{"compound": "CrMo2V", "space_group": "P4/nmm", "method": "r2SCAN", "heat of formation [eV/atom]": -0.02}